Computed values

We ran r2SCAN meta-GGA on P at the Σ11 (332)[1-10] symmetric tilt grain boundary in bcc Mo (substituting for Mo 1.9 Å from the boundary plane, one solute atom per 0.93 nm²) (remark: this method missed its lab check) and found that its segregation energy from substitutional solution in bulk molybdenum (negative when the solute is bound) is -1.08 eV.
When the gas-phase reaction Ge(OiPr)4 + H2S → Ge(OiPr)3(SH) + iPrOH is calculated with r2SCAN-D4//PBE0-D3(BJ) (remark: not checked against measurements), the ΔrH(298 K) is -1.4 kJ mol⁻¹.
We ran RPBE//rev-vdW-DF2 on the reaction Ta((CH3)3CN)(N(CH3)2)3* → Ta(CH3C(CH2)(CH3)N)(N(CH3)2)3* + H* on Al-terminated Al3Ta(110) (remark: this method puts whole depositions too far uphill) and found that its reaction energy with each species adsorbed separately is 0.24 eV.
We ran PBE0-D3(BJ) on gaseous Mo(O)HBr3 and found that its dipole moment is 0.57 D, its highest occupied molecular orbital (HOMO) energy is -8.01 eV, its computed E_LUMO − E_HOMO is 3.27 eV, its ZPVE is 37.0 kJ mol⁻¹, its S°_298 is 395 J/(mol K) and its harmonic wavenumber of the strongest infrared band is 303 cm⁻¹.